DFT results

We ran rev-vdW-DF2 on the step SiF* + H* → HF* + Si* on the (211) facet of Ir and found that its length of the breaking F-Si bond in the transition state is 2.37 Å, its forming F-H bond distance at the TS is 0.97 Å, its transition-state imaginary-mode wavenumber with immobile slab atoms, sign dropped is 45 cm^-1, its q_Bader(ads) at the TS is 0.98 e and its change in forward activation energy on including zero-point energy is 0.03 eV.

When RuCl2(CO)3* on Ru(0001) is calculated with detailed balance with unit sticking on rev-vdW-DF2 (remark: this method missed its lab check on binding energies; some starts fell apart, so it may be short-lived), the log10 of the desorption rate constant in s⁻¹ at 200 °C is -33.4, the log10 of the desorption rate constant in s⁻¹ at 300 °C is -24.5 and the log10 of the desorption rate constant in s⁻¹ at 400 °C is -18.3.

We ran r2SCAN with semicore states on an O atom (bonded to 2 In and 2 Zn at 1.96 to 2.22 Å) in amorphous phase of In-Ga-Zn-O with 3:1:2 cation stoichiometry (defect-free quenched configuration #4) (remark: such values missed their lab check; a learned potential made the glass) and found that its nuclear quadrupole coupling constant C_Q of ¹⁷O is -1.27 MHz.

We ran r2SCAN+rVV10 on the reaction O-H* + Hf(MeCp)2Me2 → O-Hf(MeCp)Me2* + MeCpH (Hf(MeCp)2Me2 = dimethylbis(methylcyclopentadienyl)hafnium) at a full inhibitor layer of bis(dimethylamino)dimethylsilane (bound by SiMe2(NMe2)2 + H* → SiC4H12N* + C2H7N; 1.7 per nm²), less one molecule per cell, on amorphous HfO2 with 6.7 OH/nm² (simulation cell cross-section 1.19 nm²) (remark: an unconfirmed saddle; one patch of a glass that a learned potential made) and found that its Bader charge of the reacting O atom at the transition state is -1.28 e, its Bader charge of the reacting H atom at the transition state is 0.43 e, its Bader charge of the reacting Hf atom at the transition state is 2.32 e and its Bader charge of the reacting C atom at the transition state is -0.21 e.